Computed values

Q: What does HSE06 hybrid DFT give for a Cd dopant on an In site (Cd_In) in PtGa2In6O8 [Fm-3m] (1 in 12)?
A: The theoretical maximum bandgap in the neighbourhood of the Fermi energy is 0.480 eV, the total magnetization of the cell is 1 μB and the largest on-site spin moment is 0.069 μB.

Q: What does DFT (PBEsol) give for YGe3 (110) [Cmcm] (7.8 Å film)?
A: The density of states within about 0.2 eV of the Fermi energy is 0.555 states/eV per atom.

Task: estimate the HSE06 hybrid DFT result for Zr5VRu4 [P4/mmm] (remark: not the ground state; doubtful: it includes the strain energy of another functional's geometry).
Answer: formation enthalpy -0.7 eV per atom

Q: What does DFT (PBEsol) give for the (101) surface of CoNi4 [I4/m] (8.8 Å film)?
A: The γ_surf is 2.9 J m⁻².

Q: What does DFT (PBEsol) give for Co2MgB2 [I4/mmm]?
A: The lowest ω_opt(Γ) (< 0 if imaginary) is 247.3 cm⁻¹.

Q: What does r2SCAN meta-GGA give for Li substituting for Au in La6Ir2CoAu [R3] (1 in 4)?
A: The density of states within about 0.4 eV of the Fermi energy is 0.785 states/eV per atom.

Q: What does optB88-vdW give for Sn4SbP2 [R-3m] (remark: doubtful: it includes the strain energy of another functional's geometry)?
A: The formation enthalpy is 0.0 eV per atom.

Task: estimate the HSE06 hybrid DFT result for Cu2PtRh (11-20) [R3m] (4.0 Å film).
Answer: WF 4.6 eV

Task: estimate the DFT-LDA result for wolframite-type MoMgO4 (001) [P2/c] (4.9 Å film).
Answer: valence band maximum below the vacuum level 8.2 eV

Q: What does HSE06 hybrid DFT give for FeTaAs [P-62m] (remark: doubtful: the cell isn't fully relaxed)?
A: The formation enthalpy is -0.2 eV per atom.

Task: estimate the SevenNet-l3i5 (machine-learned potential) result for TeO3 (10-10) [R-3c] (4.3 Å film) (remark: doubtful: the cells may differ in a second way, such as a distortion that only some of them made, so their differences needn't come from the stated change).
Answer: γ_surf 0.4 J m⁻²

Task: estimate the MS-PBEl result for CuPdCa2P2 [P-6m2] (remark: doubtful).
Answer: density of states within about 0.4 eV of the Fermi energy 0.233 states/eV per atom

Task: estimate the r2SCAN meta-GGA result for HfCu2Tl2Se4 (010) [C2/m] (3.8 Å film).
Answer: EA 3.9 eV

Task: estimate the WC result for AuIr5 [P2/m].
Answer: density of states within about 0.4 eV of the Fermi energy 1.236 states/eV per atom

Task: estimate the mBEEF result for a Li dopant on a Mg site (Li_Mg) in Pt3MgO6 [Cmmm] (1 in 4) (remark: doubtful: it includes the strain energy of another functional's geometry).
Answer: energy of substitution 1.9 eV

Task: estimate the r2SCAN meta-GGA result for a Mn dopant on a Cu site (Mn_Cu) in A-site-ordered perovskite Cu3Fe4SrO12 (1 in 6) (remark: doubtful).
Answer: density of states within about 0.4 eV of the Fermi energy 0.227 states/eV per atom, spin polarization around the Fermi energy 22.64 % and total magnetization of the cell 32.07 μB